First-principles data

According to DFT (PBE), monoclinic MoW(001) in P21/m, monoclinic (5.2 Å thick) has a surface energy of 3.0 J/m2. At the r2SCAN meta-GGA level, tetragonal CoIrSi4(101) in P4/mmm, tetragonal (12.8 Å thick) shows a surface energy of 1.2 J/m2. According to MEAM (force field), trigonal Ni2Co(0001) in P-3m1, trigonal (18.0 Å thick) has a surface energy of 1.6 J/m2. At the DFT (PBE) level, the (100) surface of Au in I4/mmm (5.1 Å film) (remark: doubtful: it includes the strain energy of another functional's geometry) shows a surface energy of 0.9 J/m2. In experiments on Au (Fm-3m), the mean surface energy is 1.41 J/m² (at melting point, in vacuum, zero creep). According to LAK, cubic RbCl(110) in Pm-3m, cubic (13.7 Å thick) (remark: doubtful: it includes the strain energy of another functional's geometry) has a surface energy of 0.3 J/m2. At the r2SCAN meta-GGA level, monoclinic AlAu(100) in P21/m, monoclinic (19.1 Å thick) (remark: doubtful: it includes the strain energy of another functional's geometry) shows a surface energy of 1.3 J/m2. According to MACE-MPA-0 (machine-learned potential), monoclinic ZnMg2O3(100) in P21/m, monoclinic (5.1 Å thick) has a surface energy of 2.0 J/m2. According to PET-OMAD-S (machine-learned potential), rhombohedral SnGeSTe(11-20) in R3m, rhombohedral (6.2 Å thick) has a surface energy of 0.5 J/m2. At the DFT (PBEsol) level, trigonal MgSiN2(11-20) in P3m1, trigonal (10.8 Å thick) shows a surface energy of 0.9 J/m2. According to PET-OMat-S (machine-learned potential), hexagonal RbC8(10-10) in P6/mmm, hexagonal (17.2 Å thick) has a surface energy of 2.4 J/m2. According to DFT (PBE), hexagonal ScInO3(10-10) in P63/mmc, hexagonal (9.0 Å thick) has a surface energy of 1.0 J/m2. At the AM05 level, the (10-10) surface of TaN in P-62m (7.5 Å film) (remark: doubtful: it includes the strain energy of another functional's geometry) shows a surface energy of 3.1 J/m2. According to DFT (PBE), trigonal MoWN2(11-20) in P3m1, trigonal (4.3 Å thick) (remark: doubtful: it includes the strain energy of another functional's geometry) has a surface energy of 1.4 J/m2. According to r2SCAN+SOC, hexagonal AuLi2P(0001) in P63/mmc, hexagonal (7.8 Å thick) has a surface energy of 0.4 J/m2. At the DFT-LDA level, orthorhombic PdRb2Te2(100) in Immm, orthorhombic (4.0 Å thick) shows a surface energy of 0.6 J/m2. According to DFT (PBE), the (11-20) surface of AlBAs2 in R3m (5.6 Å film) has a surface energy of 0.7 J/m2.